diamond(111), with one H on each top C atom, etch step (*C)3CH + H2O(g) → (*C)2CH(OH) + *CH (H2O breaking the C-C back bond), 0.88 nm² cell by HSE06-D3(BJ)//r²SCAN+rVV10 (remark: its k-points omit Γ, so the gap may be too wide) → calculated thin-slab bandgap (before the etch step, surface states included) 3.75 eV, vacuum-referenced highest occupied eigenvalue of the slab prior to the step -4.41 eV, E_LUMO − E_vac of the slab before reaction -0.66 eV, calculated transition-state bandgap of the thin slab with surface states 3.39 eV, calculated bandgap of the thin slab with surface states in the adsorbed-product configuration 3.80 eV
single Ta atom adsorbed on the Ir(111) surface at a biaxial tensile strain of 3% by r²SCAN+rVV10 → adatom–Ir bond length (shortest) at the most stable site 2.39 Å, adsorption height at the most stable site, measured from the clean surface's topmost atom 1.67 Å, Bader charge at the lowest-energy site 1.25 e, abs(ms) of the adatom from Hirshfeld partitioning, lowest-energy adsorption site 0.00 μ_B
transition state of the gas-phase ligand exchange Ir(acac)(CO)2 + TiCl4 → IrCl(CO)2 + Ti(acac)Cl3, singlet path, step 1 of 2; acac: acetylacetonate by ωB97X-D3(BJ) → r(Ir–O) of the scissile bond 2.09 Å, Mayer bond order of the reaction's scissile Ir–O bond 0.44, r(Ti–Cl) of the scissile bond 2.30 Å, Mayer bond order of the reaction's scissile Ti–Cl bond 0.85, Ir-Cl internuclear distance for the bond formed in going from reactants to products 2.58 Å, Mayer bond index of the Ir-Cl bond that the reaction creates 0.28
an O vacancy with added Cl near the interface of amorphous La2O3 on amorphous SiO2, 0.5 Å into the amorphous La2O3 from interface 1 by r2SCAN meta-GGA (remark: one site in one model; includes a wider rearrangement of the stack; its depth differs with its charge; not checked against measurements) → chlorine binding energy (positive when bound, relative to the free atom) for a charge-conserving reaction at q = 0 3.01 eV, Eb(Cl) at EF = EC of a-La₂O₃ (vs. free Cl atom, Eb > 0 means bound) 4.51 eV
elementary step Al(CH₃)₂Cl* → Al(CH₃)₂* + Cl* on NiAl(110) (Al/Ni termination, Ni precoverage 22.4 nm⁻²), surface cell area 0.94 nm² by harmonic transition-state theory on r²SCAN+rVV10//rev-vdW-DF2 (remark: the same calculation in rev-vdW-DF2 missed its lab check on clean surfaces' barriers; may include the slab's own magnetism; an adsorbed state may be short-lived; the surface itself rearranges; the layer rearranges into a lower form than its reference; the layer rearranges into a higher form than its reference, and a lower one may exist) → lg(k_rev/s⁻¹) at 300 °C, site-normalised, unit coverages 9.6
Ru(cod)(CO)3 adsorbed on Ru(0001) precovered with 7.5 O per nm², 1.59 nm² cell, cod: 1,5-cyclooctadiene by rev-vdW-DF2 (remark: this method missed its lab check on clean surfaces; a ligand is bound by another atom than usual) → surface binding energy of the adsorbate, Eb (negative if bound) -2.96 eV, adsorption energy difference from the bare surface (positive if weaker) 1.15 eV
mono-Cl-terminated Si(111), one Cl per top-layer Si, etch step (*Si)2SiCl2 → the surface without it + SiCl2(g) (SiCl2 leaving; once the site has reacted with 1 Cl2), 1.15 nm² surface cell by HSE06-D3(BJ)//r²SCAN+rVV10 (remark: not checked against measurements; an adsorbed atom starts beneath the surface; includes the strain of a crowded layer; other bonds change too) → energy of reaction to the adsorbed products, desorption energy not included 0.61 eV
gaseous CrO2(OH)(OtBu), name: (tert-butoxo)(hydroxo)dioxochromium by binary-encounter-Bethe (BEB) theory on G0W0 levels//ωB97X-D3(BJ) (remark: not checked against measurements) → Maxwellian EII rate coefficient at kT_e = 2 eV 2.4e-16 m³/s, Maxwellian EII rate coefficient at kT_e = 3 eV 2.6e-15 m³/s, Maxwellian EII rate coefficient at kT_e = 5 eV 2.1e-14 m³/s, Maxwellian EII rate coefficient at kT_e = 10 eV 1.2e-13 m³/s
stibnite Sb2S3 [Pnma], Au on Sb's site, on the 4c site with 6 S neighbours at a mean 2.84 Å by r²SCAN+rVV10 with HSE06 band edges (remark: a charge may not be stable; a further charge may be stable) → most positive stable charge state 2 e
In-Ga-Zn oxide (amorphous, 1:3:2 metal atomic ratio), O atom (bonded to 1 In, 1 Ga and 1 Zn; 3.11 Å from the defect) at an O vacancy (charge 0; the missing O was bonded to 1 In, 1 Ga and 2 Zn; nearest metals In at 1.5 Å, Zn at 1.8 Å, Ga at 2.0 Å, Zn at 2.5 Å and Ga at 3.6 Å) by r2SCAN meta-GGA (remark: not checked against measurements; a learned potential made the glass; with the core hole its sign may differ) → O 1s binding energy shift in the initial-state approximation, relative to the O mean in the pristine film -0.67 eV, initial-state oxygen 1s core-electron binding energy minus that of the same atom without the defect 0.04 eV
bare C54-TiSi2(001), B atom (bonded to 3 C, and to Si of the surface) of intact adsorbed BMe3, coverage 0.64 per nm² by r²SCAN ΔSCF on r²SCAN+rVV10 geometries (remark: its lab check passed, but had no case like this; the thin slab distorts; the surface is metastable, as it has a lower form; a bond of the surface opens) → B 1s core-level binding energy (CLBE, Fermi-level reference, aligned to one measured peak) 188.45 eV
RuAl(110) surface carrying 1.0 F atoms per nm² on its terrace, etch step *RuF3 + *F → RuF4(g) (the Ru is an adatom, and takes F from the terrace), 1.00 nm² surface cell by transition-state theory on r²SCAN+rVV10 (remark: not checked against measurements; a higher saddle may lie on the way; r2SCAN+rVV10's magnetism here may be an artefact; the products lie above the transition state) → log10 of the rate constant for crossing the barrier (in s⁻¹) at 25 °C -7.6, log10 of the rate constant for crossing the barrier (in s⁻¹) at 250 °C 1.3, log10 of the rate constant for crossing the barrier (in s⁻¹) at 600 °C 6.0
anion-doped polar o-Hf₀.₅Zr₀.₅O₂ with 3.12% of the anion sites occupied by N and 1.56% of the O sites vacant as charge compensation, in-plane lattice fixed to the polar phase's (001) plane at 0% biaxial strain, most stable orientation of this phase, one Hf₁₆Zr₁₆O₆₁N₂ special quasirandom structure by r2SCAN meta-GGA (remark: not checked against measurements) → shortest lattice parameter of the pseudocubic cell 5.053 Å, pseudocubic lattice parameter bpc, with apc ≤ bpc ≤ cpc 5.095 Å, largest of the three pseudocubic cell lengths 5.262 Å
an As vacancy near the interface of Al2O3 on cation-terminated In0.5Ga0.5As(001), 7.9 Å into the In0.5Ga0.5As from interface 1, the upper cation-terminated (001) face of In0.5Ga0.5As against Al2O3 by r2SCAN meta-GGA (remark: one site in one model; shallow levels aren't counted) → equilibrium defect charge state across the full band gap of In₀.₅Ga₀.₅As 1 e
a-In-Ga-O (cation ratio In:Ga = 1:2), O atom (bonded to 1 In and 2 Ga at 1.88 to 2.06 Å), quenched structure 8, no defects by LAK on r²SCAN geometries (remark: such values missed their lab check; a learned potential made the glass) → C_Q(¹⁷O) 5.49 MHz
alpha-cristobalite SiO₂ (101) surface, single silanol coverage 4.9 /nm², reaction O-Co(EtCp)* + H2O → O-Co(OH)* + EtCpH (co-reactant's ligand exchange; following O-H* + Co(EtCp)2 → O-Co(EtCp)* + EtCpH; the grafted Co is bonded to one O and one OH of the surface), 1.63 nm² surface cell by r²SCAN+rVV10 (remark: its electronic state is in doubt) → change in activation energy on including ZPE, with the adsorbed state as the initial state -0.19 eV, ZPE(adsorbed state before reaction) − ZPE(separated reactants) 0.15 eV